First-principles data

With DFT-PBEsol, we obtain for trigonal ScGa5N6 in P3m1, #156 (remark: without LO-TO splitting) a highest zone-center phonon frequency of 721 cm-1.

With DFT-r2SCAN, we obtain for orthorhombic Mo2S3Se in Imm2, #44 a density of states within about 0.4 eV of the Fermi level of 0.515 states/eV per atom.